Calculations on the Ru (101̄3) GB decorated with S on the dilated substitutional site with r2SCAN (our DFT code, on a learned potential's structure) yield a specific resistance γR of 0.5989 fΩ m².
Calculations on a Σ17(410) grain boundary in Cu (structure 2) with S at interstitial sites 1 and 3 with PET-MAD (a learned potential) yield a GB segregation energy E_seg per defect of -1.04 eV and an excess volume of 1.39 angstrom.
Calculations on a Σ13(320) grain boundary in Mo with C in hole 1 and C in hole 3 and O for its tight atom with PET-MAD (a learned potential) yield a GB segregation energy E_seg per defect of -1.36 eV, a grain boundary energy per unit area of -0.144 J m-2 and an excess volume of 0.695 angstrom.
With r2SCAN (VASP, relaxed), we obtain for antimony replacing silicon at site 1 (surrounded by 3 Ge and 1 Si) in atomic layer 3 of sample 4 of an amorphous Ti₀.₃₃(Si,Ge)0.67 contact on Si₀.₅Ge₀.₅ a segregation energy relative to the bulk of -0.591 eV, a shift in the Schottky barrier for electrons of -0.155 eV and an excess volume introduced by the dopant of 6.51 Å³.
With PET-OMATPES (a learned potential), we obtain for a Σ5(210) grain boundary in Co with H at interstitial site 1 and substitutional P at the tight site a GB segregation energy E_seg per defect of -0.891 eV, a grain boundary energy per unit area of -0.572 J m-2 and an excess volume of 0.911 angstrom.
With PET-MAD (a learned potential), we obtain for the Ir Σ5(310) GB with P_i (site 1) + S_i (site 2) a GB segregation energy E_seg per defect of -1.62 eV and an excess volume of 1.06 angstrom.
Calculations on the insertion of Al(CH3) into H3C-SiH2Cl with CCSD(T) (PySCF, jul-cc-pV(D+d)Z) yield an activation barrier for insertion of 123.02 kJ/mol, a ΔrE of -85.19 kJ/mol and a singlet-to-triplet excitation energy of the inserting species of 198.09 kJ/mol.
With PET-MAD (a learned potential), we obtain for Ge migration along Si¹⁺–O–C (C substituting for Si²⁺) at the Si(110)/SiO₂ interface (model A, crossing 10, Si–O–Si angle 139°) under +4.2% strain an energy difference for the hop (final minus initial) of -1.24 eV and an activation energy for migration of 1.40 eV.
Calculations on aluminum replacing silicon at site 2 (surrounded by 2 Ge and 2 Si) in atomic layer 2 of sample 3 of an amorphous Ti₀.₅₀(Si,Ge)0.50 contact on Si₀.₅Ge₀.₅ with r2SCAN (our DFT code, unrelaxed) yield a segregation energy relative to the bulk of -0.403 eV and a shift in the Schottky barrier for electrons of 0.338 eV.
Calculations on oxygen on a monolayer of Pt on Ir(111) with r2SCAN (VASP, four layers) yield an O adatom adsorption energy (1/4 ML) of -0.726 eV, a differential O adsorption energy from 1/4 to 1/2 ML of -0.178 eV, a Φ(1/4 ML) − Φ(clean) of 0.36 eV and an ω⊥ of adsorbed O at θ = 1/4 ML of 466 cm^-1.
With a tunnelling model on r2SCAN (VASP, relaxed), we obtain for Se for Si in plane 3 (site 8, with 1 Ti and 4 Si as neighbours) at a contact of amorphous Ti0.50Si0.50 on Si, wide sample 1 a base-10 logarithm of the contact resistivity in Ω·cm² of -9.42.
Calculations on In for Si in plane 3 (site 1, with 4 Si as neighbours) at a contact of amorphous Ti0.33Si0.67 on Si, sample 3 with PET-MAD (a learned potential, unrelaxed) yield a segregation energy relative to the bulk of 0.163 eV.
With PET-MAD (a learned potential), we obtain for a Σ19(116) grain boundary in Mo with S in hole 1 and O in hole 2 a GB segregation energy E_seg per defect of -2.53 eV and an excess volume of 0.725 angstrom.
With PET-MAD (a learned potential), we obtain for a Σ3(112) Mo GB with O inserted in cavity 3 a GB segregation energy E_seg per defect of -1.67 eV, a grain boundary energy per unit area of -1.61 J m-2 and an excess volume of 0.564 angstrom.
With PET-MAD (a learned potential), we obtain for oxygen adsorbed on a Re bilayer on V(110) at a strain of +3% an O adatom adsorption energy (1/4 ML) of -4.39 eV, a differential O adsorption energy from 1/4 to 1/2 ML of -4.31 eV, an incremental adsorption energy of O from 1/2 to 1 ML coverage of -3.66 eV and an ω⊥ of adsorbed O at θ = 1/4 ML of 523 cm^-1.
With PET-MAD (a learned potential, unrelaxed), we obtain for the S-doped a-Ti₀.₅₀Si₀.₅₀/Si contact (sample 11, dopant on Si site 11 in the film, coordination 4 Ti + 4 Si) a segregation energy relative to the bulk of -0.509 eV.
With LDA (CP2K, unrelaxed, minimal basis), we obtain for the Mo Σ3(111) grain boundary with S substituted at the tight site a specific resistance γR of 0.828 fΩ m².
Calculations on N hopping along O-Si⁴⁺-NH(for O) in amorphous SiO2, model C (around 33: Si-O-Si 126° and 155°) with PET-MAD (a learned potential) yield an energy difference for the hop (final minus initial) of -1.80 eV and an activation energy for migration of 1.49 eV.
Calculations on O_ads on Ru(0001) covered with one monolayer of Pt and then dosed with 3 L of O₂ at 350 K with kinetic Monte Carlo on PET-MAD (a learned potential) yield an O coverage of 0.41 ML.
Calculations on Si hopping along Si⁰-Si³⁺-O at a Si(001)/SiO2 interface, model A (entry 1: Si-Si 2.39 Å, Si-O-Si 118°) with HSE06 (CP2K, on a learned potential's structure) yield a defect formation energy relative to the atom in c-Si of 3.68 eV and an energy difference for the hop (final minus initial) of 0.681 eV.
With DFT (r2SCAN), we obtain for Ga for Si in plane 3 (site 1, with 4 Si as neighbours) at a contact of amorphous Ti0.50Si0.50 on Si, sample 22 an excess volume introduced by the dopant of 1.33 Å³, an energy left over after taking out the dopant atom of 0.00069 eV and a magnitude of the residual volume change after removing the dopant of 0.11 Å³.
With PET-MAD (a learned potential, grain ang: 16, relaxed ang: 12), we obtain for a Σ11(113) grain boundary in Cu with C in hole 1, in a 4-fold cell a GB segregation energy E_seg per defect of -0.712 eV, a grain boundary energy per unit area of 0.0762 J m-2 and an excess volume of 0.194 angstrom.
Calculations on aluminum hopping along O-Si⁴⁺-O at the -3.0%-strained Si(111)/SiO₂ interface (model A, around site 6, Si-O-Si bond angles of 130° and 120°) with PET-MAD (a learned potential) yield a defect formation energy relative to the atom in c-Si of 1.70 eV and an energy difference for the hop (final minus initial) of 0.0665 eV.
With PET-MAD (a learned potential), we obtain for boron diffusion via Si⁰-Si³⁺-O in Si(110)/SiO₂ interface model E (entry 1, d(Si-Si) = 2.34 Å, ∠Si-O-Si = 115°) at a strain of -3.0% and a net charge of +1 an energy difference for the hop (final minus initial) of -0.211 eV and an activation energy for migration of 1.20 eV.
With r2SCAN (VASP, relaxed), we obtain for arsenic incorporated interstitially in an amorphous Ti₀.₅₀Si₀.₅₀ film contacting Si (site 3 of sample 6, with 2 titanium and 6 silicon neighbors) a segregation energy relative to the bulk of 0.44 eV, a shift in the Schottky barrier for electrons of 0.0156 eV and an excess volume introduced by the dopant of 16.7 Å³.
With r2SCAN (VASP, relaxed, force limit: 0.01), we obtain for Sb for Si in plane 3 (site 2, with 4 Si as neighbours) at a contact of amorphous Ti0.62Si0.38 on Si, sample 2 a segregation energy relative to the bulk of -0.542 eV, a shift in the Schottky barrier for electrons of -0.293 eV and an excess volume introduced by the dopant of 3.24 Å³.
Calculations on a Σ17(530) grain boundary in Cu (structure 2) with PET-MAD (a learned potential) yield a grain boundary energy per unit area of 1.28 J m-2 and an excess volume of 0.368 angstrom.
Calculations on Sb hopping along Si²⁺-Si³⁺-O at a Si(001)/SiO2 interface, model B (entry 6: Si-Si 2.32 Å, Si-O-Si 137°) with HSE06 (VASP, on a learned potential's structure) yield an energy difference for the hop (final minus initial) of 0.254 eV and an activation energy for migration of 0.254 eV.
With PET-MAD (a learned potential), we obtain for the Ru (202̄1) GB with O at both interstitial site 3 and the large-volume substitutional site a GB segregation energy E_seg per defect of -0.937 eV, a grain boundary energy per unit area of -0.429 J m-2 and an excess volume of 1.09 angstrom.
Calculations on the silicon atom jump along the Si⁰–C–O pathway, where carbon replaces Si¹⁺, at the -9.0%-strained Si(110)–SiO₂ interface (entry 55 of model G, with Si–Si length 2.34 Å and Si–O–Si bond angle 150°) with PET-MAD (a learned potential) yield a defect formation energy relative to the atom in c-Si of 4.16 eV and an energy difference for the hop (final minus initial) of -2.42 eV.
Calculations on Be hopping along O-Ge(for Si⁴⁺)-O at a Si(110)/SiO2 interface, model B (around 8: Si-O-Si 129° and 139°) with r2SCAN (CP2K, relaxed) yield an energy difference for the hop (final minus initial) of 0.292 eV and an activation energy for migration of 1.30 eV.
With PET-MAD (a learned potential, unrelaxed), we obtain for the As-doped a-Ti₀.₅₀Ge₀.₅₀/Ge contact (sample 2, dopant on Ge site 6 in the film, coordination 4 Ti + 3 Ge) a segregation energy relative to the bulk of -0.835 eV.